Calculated properties

Crystal & System & Method & Remark & Result \\
\hline
Si(001)-(2×1)-Cl surface & neutral Te atom on Si's site, 2.36 nm² supercell & RPBE//r2SCAN+rVV10 & r2SCAN+rVV10 missed its lab check; includes a rearrangement of the surface & ΔE_seg (L9 → L1, surface layer), <0 favourable -0.95 eV; segregation energy from layer 9 to layer 3 (beneath a dimer row), negative if favorable -0.10 eV \\
Si(001)-(2×1)-Br surface & neutral As atom on Si's site, 2.36 nm² supercell & rev-vdW-DF2//r2SCAN+rVV10 & r2SCAN+rVV10 missed its lab check & ΔE_seg (L9 → L1, surface layer), <0 favourable 0.45 eV; segregation energy from the ninth to the second atomic layer, negative if favourable -0.05 eV; segregation energy from the ninth to the third atomic layer (between the dimer rows), negative if favourable 0.10 eV; segregation energy from layer 9 to layer 3 (beneath a dimer row), negative if favorable -0.04 eV; energy of the atom in the fourth layer between the dimer rows relative to the ninth layer 0.03 eV; ΔE(9→4) under a dimer row, negative when favorable -0.03 eV \\
clean Ge(001)-(2×1) surface, εxx = εyy = −3.0% & neutral P atom on Ge's site, 1.20 nm² supercell & HSE06-D3(BJ)//r2SCAN+rVV10 & r2SCAN+rVV10 missed its lab check & ΔE_seg (L9 → L1, surface layer), <0 favourable -1.02 eV; segregation energy from the ninth to the second atomic layer, negative if favourable -0.62 eV; segregation energy from the ninth to the third atomic layer (between the dimer rows), negative if favourable -0.21 eV; segregation energy from layer 9 to layer 3 (beneath a dimer row), negative if favorable -0.69 eV; energy of the atom in the fourth layer between the dimer rows relative to the ninth layer -0.20 eV; ΔE(9→4) under a dimer row, negative when favorable -0.58 eV \\
Cl-covered Si(001)-2×1 & neutral Al atom on Si's site, 2.36 nm² cell & rev-vdW-DF2//r2SCAN+rVV10 & r2SCAN+rVV10 missed its lab check & ΔE_seg (L9 → L1, surface layer), <0 favourable -0.72 eV; segregation energy from the ninth to the second atomic layer, negative if favourable 0.00 eV; segregation energy from the ninth to the third atomic layer (between the dimer rows), negative if favourable -0.21 eV; segregation energy from layer 9 to layer 3 (beneath a dimer row), negative if favorable 0.11 eV; energy of the atom in the fourth layer between the dimer rows relative to the ninth layer -0.14 eV; ΔE(9→4) under a dimer row, negative when favorable 0.09 eV \\